HLE16 predicts that LiScRhSb in F-43m has an electron effective mass m* of 0.51 mₑ.
r2SCAN gives Rb2NbO3F in I4mm (remark: doubtful) an electron effective mass m* of 0.46 mₑ.
When SiO2 (amorphous) is measured, the electron mass is 0.5 m_e (film, tunnelling effective mass, thermally grown thin oxide, Fowler-Nordheim tunnelling). optB86b-vdW gives silica in P21/c ((100)-plane biaxial strain: -2.25%) an electron effective mass m* of 0.57 mₑ.
rev-vdW-DF2 gives SbS2 in C2/m (+3% biaxial strain parallel to (001), zero out-of-plane strain) an electron effective mass m* of 0.56 mₑ.
HISS predicts that lanthanum scandate in P2/c has an electron effective mass m* of 1.17 mₑ.
MS2 predicts that Cs2SiH6 in Fm-3m has an electron effective mass m* of 0.45 mₑ.
r2SCAN gives Mg2Zn3STe4 in R3m an electron effective mass m* of 0.22 mₑ.
PBEsol gives Cd6S2SeTe3 in Cm (+2% biaxial strain in the (001) plane, other dimensions held) (remark: doubtful: the gap is so narrow that the bands may be inverted) an electron effective mass m* of 0.05 mₑ.
HSE12s predicts that LiZrPtGa in F-43m has an electron effective mass m* of 1.37 mₑ.
r2SCAN+D3(BJ) predicts that C24H16S2 in P21/c (under an applied pressure of 0.5 GPa) has an electron effective mass m* of 1.92 mₑ.
PBEsol predicts that a 2D sheet of tin telluride has an electron effective mass m* of 0.07 mₑ.
PBEsol gives Ba3RhC3N3 in P63/m an electron effective mass m* of 0.72 mₑ.
GLLB-SC predicts that CaPb2Te3 in P-3m1 has an electron effective mass m* of 0.21 mₑ.
LAK predicts that B3AlN2As2 in Pm has an electron effective mass m* of 0.27 mₑ.
LDA gives hafnium tetrachloride in P2/c (+2% biaxial strain parallel to (001), zero out-of-plane strain) (remark: doubtful) an electron effective mass m* of 2.67 mₑ.
PBEsol gives MgScNO in Pbcm (under an applied pressure of 6 GPa) an electron effective mass m* of 0.59 mₑ.
r2SCAN gives SrCaAg2O4 in C2/c an electron effective mass m* of 0.38 mₑ.
PBEsol gives Cs2GeClBr3 in Immm ((001)-plane biaxial strain: -1%) an electron effective mass m* of 0.16 mₑ.
HSEsol predicts that Sr3TiSiO7 in I4mm has an electron effective mass m* of 0.56 mₑ.
AM05 gives ScInGaAlAs4 in Pm (under an applied pressure of 1 GPa) an electron effective mass m* of 0.10 mₑ.
r2SCAN predicts that BaScGeF in P4/nmm has an electron effective mass m* of 2.38 mₑ.
r2SCAN predicts that Al5Sb3Se3 in Pmm2 (under uniaxial strain of +2.4% in the [010] direction) has an electron effective mass m* of 0.24 mₑ.
LDA gives CsGeO6Cl in P312 an electron effective mass m* of 0.70 mₑ.
PBEsol predicts that Sr2SeTe in P4/nmm has an electron effective mass m* of 0.20 mₑ.
SG4 gives C2H5O3Re in P21/c (at 4.5 GPa) an electron effective mass m* of 3.77 mₑ.
HSE06 gives Sr2CdZnO2S2 in P3m1 an electron effective mass m* of 0.27 mₑ.
r2SCAN predicts that CuGaSiSe4 in Aem2 (remark: doubtful) has an electron effective mass m* of 0.21 mₑ.
PBEsol predicts that ScBiTe3 in P-1 has an electron effective mass m* of 0.68 mₑ.
Experiment gives unstrained SiC (alpha, wurtzite, P63mc) an electron mass of 0.6 m_e (300 K). r2SCAN gives 21R-silicon carbide (+6.75% shear, axes [1-100] and [11-20]) an electron effective mass m* of 0.41 mₑ.
HLE16 predicts that LiNbO3-type magnesium titanate ((0001)-plane biaxial strain: -1%) (remark: doubtful) has an electron effective mass m* of 2.23 mₑ.
PBEsol predicts that CsNaO8BrCl in R3m has an electron effective mass m* of 0.98 mₑ.
HSE06 gives Y4Al3N7 in R3m an electron effective mass m* of 0.35 mₑ.